{"formula": "MgCu3", "sg": "#59", "xc": "EAM (force field)", "remark": "doubtful: it relaxed to a cell whose proportions differ from the given one's by over 8%; without LO-TO splitting", "top optical phonon [cm-1]": 320}
{"formula": "GePbC", "sg": "#109", "xc": "PET-MAD-S 1.6 (machine-learned potential)", "remark": "without LO-TO splitting", "top optical phonon [cm-1]": 667}
{"formula": "AlB4NP4", "sg": "#160", "xc": "DFT-HSE06", "density of states within about 0.2 eV of the Fermi level [states/eV per atom]": 0.118}
{"formula": "LaBi3Mo4N12", "sg": "#5", "xc": "vdW-DF3-opt2", "mean electron mass [m_e]": 1.07}
{"formula": "Pb2YSbO6", "sg": "#225", "case": "at the lattice parameters of Ba2YSbO6", "xc": "DFT-r2SCAN", "mean electron mass [m_e]": 0.33}
{"formula": "Hf3Co2Ti2Si5", "sg": "Pmm2", "xc": "DFT-r2SCAN", "density [g/cm³]": 7.144, "mean distance to the nearest neighbour [Å]": 2.410, "lattice constant a [Å]": 3.889, "lattice constant b [Å]": 8.090, "lattice constant c [Å]": 6.571, "mean distance from the Ti site to its 8 nearest neighbours [Å]": 2.764}
{"formula": "Sn3S4Te2", "sg": "#156", "xc": "HSE06+D3(BJ)", "density of states within about 0.2 eV of the Fermi level [states/eV per atom]": 0.153}
{"formula": "Ti2W2C3", "sg": "#166", "xc": "DFT-PBEsol", "calculated band gap [eV]": 0.00}
{"formula": "MnNi2Co", "sg": "#139", "xc": "SevenNet-l3i5 (machine-learned potential)", "elastic constant C44 [GPa]": 124.6, "Poisson's ratio (Hill average)": 0.323}
{"formula": "BaAg2SnSe2Te2", "sg": "#42", "xc": "WC", "density of states within about 0.2 eV of the Fermi level [states/eV per atom]": 0.023}
{"formula": "M-type LuTaO4", "sg": "C2/c", "case": "-1% biaxial strain in the (001) plane", "xc": "DFT-r2SCAN", "hole mass (harmonic mean over directions) [m_e]": 1.811, "energy relative to the unstrained cell [meV/atom]": 2.443, "mean in-plane stress, positive in tension [GPa]": -2.814}
{"formula": "Sc2V2AsP3O16", "sg": "#8", "case": "ferromagnetic", "xc": "DFT-HSE06", "net moment [μB/atom]": 0.17}
{"formula": "Ga2Al2N3P", "sg": "R3m", "xc": "DFT-PBEsol", "density of states within about 0.2 eV of the Fermi level [states/eV per atom]": 0.118}
{"formula": "WCo4Pt", "sg": "#216", "xc": "MACE-MPA-0 (machine-learned potential)", "longitudinal speed of sound in a polycrystal [km/s]": 5.422, "transverse speed of sound in a polycrystal [km/s]": 2.811, "elastic Debye temperature [K]": 408.2}
{"formula": "ordered In0.75Ga0.25Te", "sg": "#47", "case": "-2.4% uniaxial deformation along [010]", "xc": "DFT-r2SCAN", "calculated band gap [eV]": 0.00}
{"formula": "HgAt2", "sg": "#122", "xc": "DFT-HSE06", "calculated smallest direct gap [eV]": 1.724, "hole mass (harmonic mean over directions) [m_e]": 0.509, "shear modulus (Hill average) [GPa]": 3.21, "Young's modulus (Hill average) [GPa]": 7.88, "elastic constant C11 [GPa]": 7.28, "elastic constant C12 [GPa]": 1.42}
{"formula": "CH7P7O4", "sg": "#7", "xc": "r²SCAN+D3(BJ)-ATM", "volume [Å³/atom]": 14.5}
{"formula": "SrPO3", "sg": "I4/mmm", "xc": "DFT-r2SCAN", "energy of formation [eV/atom]": -2.21}
{"formula": "1T-NbS2", "xc": "MVS", "density of states within about 0.2 eV of the Fermi level [states/eV per atom]": 0.600, "mean Fermi velocity [10⁵ m/s]": 4.519}
{"formula": "Ru4CoIr7", "sg": "#5", "xc": "r²SCAN+rVV10+SOC", "density of states within about 0.4 eV of the Fermi level [states/eV per atom]": 0.946}
{"formula": "BaCdBiF", "sg": "#129", "xc": "SOGGA", "volume [Å³/atom]": 25.4}
{"formula": "NiTa2O6", "sg": "#65", "xc": "PBE0", "remark": "not the ground state", "calculated band gap [eV]": 3.66}
{"formula": "ordered In0.8Al0.2P0.2As0.8", "sg": "#44", "xc": "PBE0", "calculated band gap [eV]": 1.42}
{"formula": "Co6PtNi", "sg": "#12", "case": "-2.4% uniaxial deformation along [100]", "xc": "DFT-PBEsol", "longest distance from Ni to its first shell of neighbours [Å]": 2.482, "mean transverse strain [%]": 0.808}
{"formula": "CIN", "sg": "R3m", "case": "at 2 GPa", "xc": "HSE06+D3", "mean electron mass [m_e]": 0.78}
{"formula": "Sc4N2Te3", "sg": "#62", "xc": "DFT-HSE06", "calculated band gap [eV]": 1.73}
{"formula": "As2SeSBr2", "sg": "#6", "xc": "TASK", "calculated band gap [eV]": 1.70}
{"formula": "FeS", "sg": "P-6m2", "case": "on the lattice of TiS", "xc": "PET-OMat-S (machine-learned potential)", "bulk modulus [GPa]": 30, "experimental value": "unstrained FeS (troilite): bulk modulus = 82 GPa (single crystal, isothermal, diamond-anvil XRD)"}
{"formula": "Ca3V2O8", "sg": "C2/m", "case": "-0.75% uniaxial strain along [010]", "xc": "PET-OMat-S (machine-learned potential)", "energy relative to the unstrained cell [meV/atom]": 0.262, "uniaxial stress, positive in tension [GPa]": -0.790}
{"formula": "Hf4CO", "sg": "#65", "xc": "DFT-r2SCAN", "lattice constant a [Å]": 7.568, "lattice constant b [Å]": 7.607, "lattice constant c [Å]": 3.288, "density [g/cm³]": 13.02, "mean distance to the nearest neighbour [Å]": 2.228, "shortest distance from Hf to another atom [Å]": 2.199}
{"formula": "Ru12Al2In", "sg": "#87", "xc": "TM", "remark": "doubtful: the average over energy may be far from the value at the Fermi level itself, and can even change the other way", "density of states within about 0.4 eV of the Fermi level [states/eV per atom]": 1.160}
{"formula": "NbB2", "sg": "#194", "case": "at the lattice parameters of WB2", "xc": "DFT-PBEsol", "remark": "doubtful", "shear modulus (Hill average) [GPa]": 258.5, "Young's modulus (Hill average) [GPa]": 628.3, "elastic constant C11 [GPa]": 638.3, "elastic constant C12 [GPa]": 164.5, "Poisson's ratio (Hill average)": 0.215, "longitudinal speed of sound in a polycrystal [km/s]": 10.09, "experimental value": "unstrained NbB2 (hexagonal, P6/mmm): Young's modulus = 650 GPa"}